r2SCAN gives O migration by the interstitial mechanism in TaSi2 (P6222) (at the highest saddle for diffusion within the (001) plane, O next to 2 Si and 1 Ta) a shortest O-Si interatomic distance of 1.74 Å, a shortest O-Ta interatomic distance of 2.07 Å, an O offset from the nearest ideal Si position of 1.47 Å and a jump length of O of 1.11 Å.